[r²SCAN on HSE06 geometries] monoclinic ZrO2, Pd_{Zr} center, charge +2, spin 1, about C1 symmetry, nucleus: Zr with 7 O at 2.03 to 2.33 Å, 2.33 Å from the atom with the most spin (remark: hardly checked against measurements for such a metal; a lower, rearranged state exists; the isotropic part lacks core polarization; in a test radical the isotropic part was over 25% off the all-electron value): ⁹¹Zr dipolar hyperfine term T (A∥ = a_iso + 2T) = -0.47 MHz